{"formula": "zinc-blende ZnS(110), with one H2S for each top Zn, a third of them split into SH and H", "case": "band of the antisymmetric Hf-Cl stretch of Cl bonded to Hf (one mode per cell) at the reacting site after the step S-H* + HfCl4 → S-HfCl3* + HCl, 1.2 nm² cell", "xc": "r2SCAN+rVV10", "remark": "the product may have lower forms", "ω_harm [1/cm]": 343, "harmonic vibrational frequency upon H-to-D isotopic substitution [1/cm]": 343}
{"formula": "layered hexagonal GaN alloyed with Zn and Hf (8.33% and 8.33% of the cation sublattice, respectively), flat layers imposed", "case": "ε_xx = ε_yy = -2% referred to the wurtzite phase's (0001) plane, one SQS realization, Ga40Zn4Hf4N48", "xc": "GGA-PBEsol", "remark": "not checked against measurements", "a-axis lattice parameter [Å]": 3.159, "unit-cell edge c [Å]": 5.290}
{"formula": "Ge(001)-(2×1) with all other surface sites capped by H", "case": "reaction InCl3(g) → InCl2* + Cl* (dissociative adsorption) at the two atoms of one dimer (bare Ge and bare Ge), 2.56 nm² simulation cell", "xc": "r2SCAN+rVV10", "remark": "not checked against measurements", "overall reaction energy, from the separated reactants to the product [eV]": -2.34}
{"formula": "amorphous multicomponent oxide with In, Ga and Zn cations in a mole ratio of 1:4:1", "case": "O atom (bonded to 1 In and 2 Ga at 1.81 to 2.09 Å), quenched structure 5, no defects", "xc": "r²SCAN", "remark": "such values missed their lab check; a learned potential made the glass", "¹⁷O quadrupolar coupling constant C_Q [MHz]": 5.17, "electric field gradient asymmetry parameter": 0.12}